{"formula": "HfIr₂ (201)", "sg": "Cmmm", "xc": "r²SCAN", "surface formation energy [J/m²]": 2.6}